Calculated properties

Compound, Case, Method, Remark, Quadrupolar coupling constant C_Q of ¹¹⁵In [MHz], Quadrupolar asymmetry parameter η_Q, Local spin population from Voronoi analysis [electrons], Atomic s spin population ρ_s (PAW sphere) [electrons], net p-electron spin within the atom's projector augmented-wave sphere [electrons], N_d↑ − N_d↓ in the atom's PAW sphere [electrons]
cubic In2O3, "titanium-magnesium pair (Ti_In–Mg_In), charge +1, spin 1/2, on the In site with 6 O at a mean 2.18 Å and the In site with 6 O at a mean 2.19 Å, about C1 symmetry, nucleus: In with 5 O at 2.10 to 2.20 Å, 2.63 Å from the atom with the most spin", DFT-HSE06, "a lower, rearranged state exists", 171, 0.50, -0.002, -0.005, -0.004, 0.004